First-principles data

* free-standing HfO2 slab (parent phase: monoclinic P21/c, orientation: (-111), cation layers: 6), bare, doped with 1 N for O and 1 F for O per 44 Å² cell, dopants in the second cation layer: LDA on r²SCAN+rVV10 geometries (remark: not checked against measurements) solution energy (taking up HF and NH3 and giving off H2O) 1.546 eV per N, doping-induced change in the vacuum level difference (dopant-side surface minus opposite surface) 0.08 eV